{"compound": "rhombohedral Sr2CoAl", "space_group": "R3m", "method": "hybrid DFT (HSE06)", "average DOS within approximately ±0.2 eV of the Fermi level [states/eV per atom]": 0.602, "mean magnitude of the group velocity on the Fermi surface [10⁵ m/s]": 4.142, "polycrystalline shear modulus in the Voigt-Reuss-Hill approximation [GPa]": 6.41, "Young's modulus (Voigt–Reuss–Hill average) [GPa]": 17.79, "elastic constant C11 [GPa]": 49.23, "elastic constant C12 [GPa]": 39.09}
{"compound": "tetragonal Zr2FeIr2CoAl2", "space_group": "P-4m2", "system": "+0.5% uniaxial strain parallel to [001]", "method": "DFT (r2SCAN)", "average DOS within approximately ±0.2 eV of the Fermi level [states/eV per atom]": 0.171, "degree of spin polarisation around E_F [%]": 60.36, "largest local magnetic moment (spin contribution) [Bohr magnetons]": 1.402, "E_strained − E_unstrained [meV/atom]": 0.305, "uniaxial tensile stress (negative in compression) [GPa]": 1.174}
{"compound": "cubic La2AgGa", "space_group": "Fm-3m", "system": "at the lattice parameters of La2AgSi", "method": "hybrid DFT (HSE06)", "average DOS within approximately ±0.2 eV of the Fermi level [states/eV per atom]": 0.727, "mean magnitude of the group velocity on the Fermi surface [10⁵ m/s]": 2.801, "polycrystalline shear modulus in the Voigt-Reuss-Hill approximation [GPa]": 23.45, "Young's modulus (Voigt–Reuss–Hill average) [GPa]": 62.54, "elastic constant C11 [GPa]": 81.99, "elastic constant C12 [GPa]": 52.85}
{"compound": "3R-TaS2", "system": "under biaxial strain of +0.5% in the (0001) plane", "method": "r2SCAN+rVV10", "average DOS within approximately ±0.2 eV of the Fermi level [states/eV per atom]": 0.756, "mean magnitude of the group velocity on the Fermi surface [10⁵ m/s]": 2.660}
{"compound": "cubic Ba2FeBiO6", "space_group": "Fm-3m", "method": "LAK", "remark": "not the ground state", "average DOS within approximately ±0.2 eV of the Fermi level [states/eV per atom]": 0.177, "degree of spin polarisation around E_F [%]": 31.04, "largest local magnetic moment (spin contribution) [Bohr magnetons]": 3.224}
{"compound": "Cu7Ag", "space_group": "Fm-3m", "system": "on the lattice of Pd7Ag", "method": "DFT (r2SCAN)", "average DOS within approximately ±0.2 eV of the Fermi level [states/eV per atom]": 0.343, "elastic constant C11 [GPa]": 58.64, "elastic constant C12 [GPa]": 27.07}
{"compound": "cubic CmPt2", "space_group": "Fd-3m", "method": "rVV10", "average DOS within approximately ±0.2 eV of the Fermi level [states/eV per atom]": 0.482, "degree of spin polarisation around E_F [%]": -0.92, "largest local magnetic moment (spin contribution) [Bohr magnetons]": 6.712}
{"compound": "tetragonal Mn4Fe2GeSi", "space_group": "P-4m2", "system": "under biaxial strain of -3.6% in the (001) plane", "method": "DFT (PBEsol)", "remark": "doubtful", "average DOS within approximately ±0.2 eV of the Fermi level [states/eV per atom]": 0.516, "degree of spin polarisation around E_F [%]": 56.16, "largest local magnetic moment (spin contribution) [Bohr magnetons]": 2.291, "E_strained − E_unstrained [meV/atom]": 31.77, "average in-plane stress (σ_xx + σ_yy)/2 (tensile > 0) [GPa]": -12.20}
{"compound": "cubic SmAuO3", "space_group": "Pm-3m", "system": "at the lattice parameters of SmCuO3", "method": "DFT (PBEsol)", "average DOS within approximately ±0.2 eV of the Fermi level [states/eV per atom]": 1.621, "degree of spin polarisation around E_F [%]": 94.05, "largest local magnetic moment (spin contribution) [Bohr magnetons]": 5.358}
{"compound": "tetragonal Co5CuAl4", "space_group": "P4/mmm", "method": "PBEsol+SOC", "average DOS within approximately ±0.2 eV of the Fermi level [states/eV per atom]": 0.743}
{"compound": "hexagonal Ti2SnN", "space_group": "P6_3/mmc", "system": "(0001) plane strained biaxially by +2%, remaining dimensions unchanged", "method": "DFT (PBEsol)", "average DOS within approximately ±0.2 eV of the Fermi level [states/eV per atom]": 0.692, "E_strained − E_unstrained [meV/atom]": 10.62, "average in-plane stress (σ_xx + σ_yy)/2 (tensile > 0) [GPa]": 6.235}
{"compound": "hexagonal Mn6NiBi2", "space_group": "P-62m", "system": "under biaxial strain of -2% in the (10-10) plane", "method": "DFT (r2SCAN)", "average DOS within approximately ±0.2 eV of the Fermi level [states/eV per atom]": 0.266, "largest local magnetic moment (spin contribution) [Bohr magnetons]": 4.128, "E_strained − E_unstrained [meV/atom]": 3.858, "average in-plane stress (σ_xx + σ_yy)/2 (tensile > 0) [GPa]": -1.588}
{"compound": "tetragonal LaPtGaN", "space_group": "P4/nmm", "method": "DFT (r2SCAN)", "average DOS within approximately ±0.2 eV of the Fermi level [states/eV per atom]": 0.301}
{"compound": "SrLaRu2Ge2", "space_group": "P4mm", "system": "+4.5% shear strain between [100] and [001]", "method": "v2-sregTM", "average DOS within approximately ±0.2 eV of the Fermi level [states/eV per atom]": 0.746}
{"compound": "cubic Ni2CoSn", "space_group": "F-43m", "method": "DFT (r2SCAN)", "average DOS within approximately ±0.2 eV of the Fermi level [states/eV per atom]": 0.865, "mean magnitude of the group velocity on the Fermi surface [10⁵ m/s]": 3.944, "degree of spin polarisation around E_F [%]": -53.21, "largest local magnetic moment (spin contribution) [Bohr magnetons]": 1.708}
{"compound": "tetragonal Sc2FeGa4Sn2", "space_group": "I4/mmm", "method": "hybrid DFT (HSE06)", "remark": "doubtful", "average DOS within approximately ±0.2 eV of the Fermi level [states/eV per atom]": 0.198}